Fe4S2TeSe, 2D sheet; rSCAN (remark: doubtful: it includes the strain energy of another functional's geometry); enthalpy of mixing from the two-dimensional end members Fe2SSe and Fe2STe of the same structure type -1.684 meV atom⁻¹